Calculated properties

We ran DFT-PBEsol on rock salt NTi (+2% uniaxial strain along [001]) and found that its lowest zone-centre optic mode frequency (negative when imaginary) is 474.8 cm⁻¹.

We ran PET-OMAD-S (machine-learned potential) on hexagonal GaInSe3 (space group P63/mmc) and found that its lowest zone-centre optic mode frequency (negative when imaginary) is -125.3 cm⁻¹.

We ran GFN1-xTB (tight binding) on tetragonal ordered InAs0.5P0.5 (space group P-4m2) (+2% uniaxial strain along [001]) and found that its lowest zone-centre optic mode frequency (negative when imaginary) is 35.29 cm⁻¹.

When orthorhombic Al2AsBP2 (space group Imm2) is calculated with PET-OMAD-S (machine-learned potential), the lowest zone-centre optic mode frequency (negative when imaginary) is 132.8 cm⁻¹.

When tetragonal O3PbTi (space group P4mm) (-1% biaxial strain in the (001) plane) is calculated with DFT-PBEsol, the lowest zone-centre optic mode frequency (negative when imaginary) is 97.74 cm⁻¹, the one-third of the trace of the high-frequency dielectric tensor is 6.924 and the polarization-averaged long-wavelength refractive index is 2.631. Experimentally, unstrained O3PbTi (P4mm) has an electronic permittivity of 7 (300 K) and a refractive index of 2.6977 (at 589 nm).

When orthorhombic NiPtSi2 (space group Pmc21) is calculated with DFT-PBEsol, the lowest zone-centre optic mode frequency (negative when imaginary) is 79.19 cm⁻¹.

We ran PET-MAD-S 1.6 (machine-learned potential) on orthorhombic NbSi4Ti (space group Amm2) and found that its lowest zone-centre optic mode frequency (negative when imaginary) is 155.2 cm⁻¹.

We ran DFT-PBEsol on hexagonal HfO4Si (space group P-6m2) (+2% biaxial strain in the (10-10) plane) and found that its lowest zone-centre optic mode frequency (negative when imaginary) is 27.93 cm⁻¹, its one-third of the trace of the high-frequency dielectric tensor is 2.267 and its polarization-averaged long-wavelength refractive index is 1.506. As measured, unstrained HfO4Si (phase not stated) has an electronic permittivity of 3.8.

We ran DFT (LDA) on trigonal LuO3Y (space group P3m1) (on the lattice of LaYO3) and found that its lowest zone-centre optic mode frequency (negative when imaginary) is 88.70 cm⁻¹, its one-third of the trace of the high-frequency dielectric tensor is 4.419, its polarization-averaged long-wavelength refractive index is 2.102 and its birefringence Δn (n_e − n_o) is -0.014.

We ran DFT-PBEsol on trigonal Al3AsSb2 (space group P3m1) (-2% biaxial strain in the (10-10) plane) and found that its lowest zone-centre optic mode frequency (negative when imaginary) is 40.19 cm⁻¹.

We ran DFT-PBEsol on AlGaCO (space group R3m) (at 20 GPa) and found that its lowest zone-centre optic mode frequency (negative when imaginary) is 141.3 cm⁻¹.

We ran DFT-PBE on a two-dimensional crystal of InS (+1.5% biaxial strain in its plane) and found that its lowest zone-centre optic mode frequency (negative when imaginary) is 42.84 cm⁻¹.

When tetragonal LaNaO6Ti2 (space group P4/mmm) is calculated with MACE-MPA-0 (machine-learned potential), the lowest zone-centre optic mode frequency (negative when imaginary) is -40.03 cm⁻¹.

When monoclinic PdSSe (space group P21/c) is calculated with r2SCAN+rVV10, the lowest zone-centre optic mode frequency (negative when imaginary) is 24.70 cm⁻¹.

We ran DFT-PBEsol on hexagonal CdS (+2% biaxial strain in the (0001) plane, other dimensions held) and found that its lowest zone-centre optic mode frequency (negative when imaginary) is 46.63 cm⁻¹.

When 1T-HfSe2 (-1% uniaxial strain along [11-20]) is calculated with rev-vdW-DF2, the lowest zone-centre optic mode frequency (negative when imaginary) is 98.21 cm⁻¹.

When tetragonal ordered NaCl0.75Br0.25 (space group I4/mmm) is calculated with MACE-MPA-0+D3(BJ) (machine-learned potential), the lowest zone-centre optic mode frequency (negative when imaginary) is 71.39 cm⁻¹.

We ran DFT-r2SCAN on cubic O3Os (space group Pm-3m) and found that its lowest zone-centre optic mode frequency (negative when imaginary) is 329.6 cm⁻¹.

When tetragonal BaO9Ru3Sr2 (space group P4/mmm) is calculated with MACE-MPA-0 (machine-learned potential), the lowest zone-centre optic mode frequency (negative when imaginary) is 63.90 cm⁻¹.

We ran MACE-MPA-0 (machine-learned potential) on alpha-MoSi2 (-1.5% biaxial strain in the (110) plane) and found that its lowest zone-centre optic mode frequency (negative when imaginary) is 249.4 cm⁻¹.

When tetragonal Br2CuNa (space group P4/mmm) is calculated with DFT-PBE, the lowest zone-centre optic mode frequency (negative when imaginary) is -75.05 cm⁻¹.

When a two-dimensional crystal of Al2Se4Zn is calculated with MACE-MPA-0 (machine-learned potential), the lowest zone-centre optic mode frequency (negative when imaginary) is 27.22 cm⁻¹.

We ran DFT-r2SCAN on monoclinic Cu7InO4 (space group C2/m) and found that its lowest zone-centre optic mode frequency (negative when imaginary) is 33.72 cm⁻¹.

When CdI2-type I2Mg (space group P-3m1) (-1.2% biaxial strain in the (0001) plane) is calculated with PBE+D3(BJ), the lowest zone-centre optic mode frequency (negative when imaginary) is 67.16 cm⁻¹.

We ran MS2 on a sheet of PtTe2 and found that its lowest zone-centre optic mode frequency (negative when imaginary) is 134.6 cm⁻¹.

When hexagonal In2LaO6Sc (space group P-6m2) is calculated with DFT-PBEsol, the lowest zone-centre optic mode frequency (negative when imaginary) is -257.5 cm⁻¹.

We ran MACE-MPA-0 (machine-learned potential) on monoclinic ordered Ga1.5Al0.5BN3 (space group Cm) and found that its lowest zone-centre optic mode frequency (negative when imaginary) is -176.6 cm⁻¹.

When cubic Co2MnTi (space group Fm-3m) is calculated with DFT (LDA), the lowest zone-centre optic mode frequency (negative when imaginary) is 227.3 cm⁻¹.

When TiO2 (space group P6422) is calculated with DFT-PBEsol, the lowest zone-centre optic mode frequency (negative when imaginary) is 11.87 cm⁻¹, the one-third of the trace of the high-frequency dielectric tensor is 3.663, the polarization-averaged long-wavelength refractive index is 1.914 and the birefringence Δn (n_e − n_o) is 0.036. Experiment gives TiO2 (phase not stated) a refractive index of 2.555 (single crystal, at 690.7 nm, 298 K). Experiment gives TiO2 (rutile, P42/mnm) an electronic permittivity of 7 (single crystal, direction not clearly stated) and a size of the birefringence of 0.29 (at 589 nm, uniaxial positive).

We ran DFT-PBEsol on cubic O3W (space group Pm-3m) (+1% biaxial strain in the (001) plane, other dimensions held) (remark: doubtful) and found that its lowest zone-centre optic mode frequency (negative when imaginary) is -340.2 cm⁻¹.

When Mg4TeO7 (space group F-43m) is calculated with MACE-MPA-0 (machine-learned potential), the lowest zone-centre optic mode frequency (negative when imaginary) is 98.72 cm⁻¹.

When trigonal ordered Ta0.5Nb1.5SiC3 (space group P3m1) is calculated with PET-OMAD-S (machine-learned potential), the lowest zone-centre optic mode frequency (negative when imaginary) is 44.46 cm⁻¹.